Simulation summary

| Compound | Symmetry | System | Functional | Remark | Result |
|---|---|---|---|---|---|
| Cu2CdGeSe2Te2 | Fmm2 | Br substituting for Te, 1 in 8 | r2SCAN+SOC | - | N(E) within ~0.4 eV of E$_{F}$ 0.295 states/eV per atom |
| VCl3 | P-31m | sheet, 1 layer | r²SCAN | - | ionization potential (IP) 6.64 eV |
| In2ZrF6 | C2/m | (010) surface, 7.7 Å film | HSE06 | - | calculated direct gap E$_{g}$,dir 4.479 eV |
| CsNa2F3 | Immm | (010) surface, 6.9 Å film | r²SCAN | - | EA 0.62 eV |
| monoclinic Cs$_{2}$In$_{2}$As$_{2}$O | C2/m | - | r²SCAN | - | a 13.21 Å; lattice constant b 4.364 Å; unit-cell edge length c 8.535 Å |
| cubic tungsten dioxide (WO$_{2}$) | Fm-3m | (1 1 0)-oriented surface, t$_{film}$ = 6.9 Å | r²SCAN | - | N(E) within ~0.2 eV of E$_{F}$ 0.657 states/eV per atom |
| Sb$_{6}$S$_{4}$Te$_{5}$ | - | neutral Sb-site vacancy (site 5 of 6) in a sheet, calculated in a cell of 30 atoms | LDA | doubtful | workfunction 5.33 eV |
| Hf3Zr3Fe8In2 | Cm | - | PBEsol | - | formation energy from the elements -0.20 eV atom⁻¹ |
| tetragonal AuZn$_{2}$Ga | P4/mmm | - | HSE12 | - | N(E) within ~0.2 eV of E$_{F}$ 0.206 states/eV per atom; mean carrier speed at the Fermi energy 12.53 10⁵ m/s |
| rhombohedral Rh$_{4}$SiP | R-3m | substitutional Cl impurity at the P site, 1-in-4 replacement | HSE06 | - | N(E) within ~0.4 eV of E$_{F}$ 0.350 states/eV per atom |
| monoclinic Ni$_{3}$AgSn$_{2}$Bi | Cm | (0 1 0)-oriented surface, t$_{film}$ = 8.3 Å | HSE06 | - | workfunction 4.41 eV |
| monoclinic IrBiO$_{4}$ | P2$_{1}$/c | - | r²SCAN | - | separation of the closest pair of atoms 1.925 Å |